Computed values

Crystal; Space group; Case; Theory; Remark; Result; measured
Ba3Mn4Cd2As4; I4/mmm; -; r²SCAN; -; net spin moment 0.0 μ_B/atom; -
rammelsbergite (NiAs2); Pnnm; -; r2SCAN+rVV10; -; net spin moment 0.0 μ_B/atom; -
Be2CON2; Pmc21; -; r2SCAN+rVV10; -; formation energy -1.4 eV/atom; -
AlTiMo3N6; P6322; -; GGA-PBEsol; -; "density 6.90 g/cm3; energy relative to the most stable decomposition products 26 meV atom⁻¹; density of states at the Fermi level 0.42 per eV per atom"; -
CsSc3In3(NO2)F20; P-1; -; HSE06; -; calculated energy band gap 5.5 eV; -
Mg2Ga2O5; C2/m; -; r²SCAN; -; net spin moment 0.0 μ_B/atom; -
WFe4B2P; I4/mcm; -; r²SCAN; -; "largest local moment 2.28 μ_B; μ_0M_s 0.00 T; magnitude of the spin polarization at the Fermi level 0.00 %; energy change from FM to the most stable non-FM ordering -66 meV per magnetic atom"; -
Cu2O(SO4); Fddd; -; r2SCAN+U; -; calculated energy band gap 2.0 eV; -
Rb5K4Pt2C4I5; C2; -; r2SCAN+rVV10; -; net spin moment 0.0 μ_B/atom; -
Fe2PdAl3; Pmmm; -; r²SCAN; -; "density 6.34 g/cm3; energy relative to the most stable decomposition products 49 meV atom⁻¹; density of states at the Fermi level 0.31 per eV per atom"; -
Y2BiCl; P63/mmc; -; r²SCAN; -; formation energy -1.2 eV/atom; -
Rb3NbTe4; I-43m; (310) surface; r2SCAN+rVV10; perhaps lowered by a distortion; surface energy 0.3 J/m^2; -
NaV2O4; Cmcm; -; r²SCAN; -; net spin moment 0.0 μ_B/atom; -
Sn7Ge3; P21; -; r²SCAN; -; net spin moment 0.0 μ_B/atom; -
Ga2HfO3; Cmcm; -; r²SCAN; -; cell volume per atom 19 Å³ per atom; -
ZnP; Pbca; no spin; r2SCAN+rVV10; -; formation energy -0.2 eV/atom; -
VCrGe2; Pnma; no spin; r²SCAN; -; cell volume per atom 15 Å³ per atom; -
dicalcium silicate (Ca2SiO4); P-42m; -; r²SCAN; -; formation energy -3.1 eV/atom; Ca2SiO4 (orthorhombic): formation enthalpy -2318 kJ/mol
Na2Ti8RuVO22; P1; -; r2SCAN+U; -; formation energy -2.8 eV/atom; -
Zn3Fe2In4Te12; I-42m; -; r2SCAN+rVV10; -; "shear modulus G 17 GPa; Young's modulus of elasticity 43 GPa"; -
SrLa2MnO6; Cc; -; r2SCAN+U; -; cell volume per atom 15 Å³ per atom; -
titanium(IV) carbonate (Ti(CO3)2); Pa-3; -; r2SCAN+rVV10; -; cell volume per atom 12 Å³ per atom; -
Ta2NiC2; I4/mmm; (110) surface, no spin; r²SCAN; -; surface energy 1.9 J/m^2; -
MgSi2Se5; P21; -; r2SCAN+rVV10; -; cell volume per atom 25 Å³ per atom; -